KO₃Cl, slab model of the (010) surface, ≈11 Å thick, O → S substitution at the outermost O sites; PBEsol+D3(BJ); ionization potential (IP) 6.31 eV
chalcopyrite silver thiogallate(110) surface (space group I-42d), 10.0 Å thick film; LDA; ionization potential (IP) 6.16 eV